| compound | space group | method | remark | result |
|---|---|---|---|---|
| Ca2PdPt2Be | C2/m | PBEsol | - | cell volume per atom 16.9 Å³ per atom |
| HfZr4Sb4 (hafnium zirconium antimonide) | P-6c2 | r2SCAN+rVV10 | - | net spin moment 0.00 μ_B/atom |
| Rb2ZnSnTe4 (rubidium zinc tin telluride) | Fddd | r2SCAN+rVV10 | - | density ρ 4.51 g/cc; E_hull (compound itself excluded from the hull) 83 meV/atom; energy of cohesion 2.80 eV/atom |
| Heusler Cu2ZrAl | Fm-3m | r²SCAN | - | shear modulus 55 GPa; modulus of elasticity 147 GPa |
| AuClF | I-42d | rev-vdW-DF2 | - | E_hull (compound itself excluded from the hull) 58 meV/atom |
| NaOH | P21/c | r²SCAN | - | shear modulus 17 GPa; modulus of elasticity 43 GPa |
| NaGdO2 (sodium gadolinium oxide) | I41/amd | r²SCAN | - | shear modulus 56 GPa; modulus of elasticity 141 GPa |
| HT-TiPtGe | Pnma | r²SCAN | - | density ρ 11.22 g/cc; E_hull (compound itself excluded from the hull) 131 meV/atom; energy of cohesion 5.59 eV/atom; total density of states (TDOS) at E_F 0.12 per eV per atom |
| GaBeRu2NdGe | P4mm | PBE | 4f moments left out | net spin moment 0.00 μ_B/atom |
| Na2Ag2Ge (sodium silver germanide) | Fdd2 | r²SCAN | - | net spin moment 0.00 μ_B/atom |
| CaAl2S4 (calcium aluminum sulfide) | I-4 | r2SCAN+rVV10 | - | ΔH_f -1.59 eV/atom |
| V2PO4N | Fdd2 | r2SCAN+rVV10 | - | ΔH_f -2.19 eV/atom |
| Ge2ClF7 | R3m | r2SCAN+D4 | - | ΔH_f -2.35 eV/atom |
| FrIF | P21/c | r2SCAN+rVV10 | - | ΔH_f -1.89 eV/atom |
| Pt3Ga | P4/mbm | r²SCAN | - | computed band gap E_g 0.00 eV |
| TiNb2Ni4Pt3 intermetallic | Cm | PBE | - | ΔH_f -0.53 eV/atom |